DFT results

Calculations on the step MoI₄* + Al* → MoI₃* + AlI* on Mo(110) with a preadsorbed Al coverage of 14.3 nm⁻² (1.12 nm² cell) with rev-vdW-DF2 (remark: this method missed its lab check on clean surfaces' barriers) yield an activation barrier from the separately adsorbed reactants of 0.64 eV.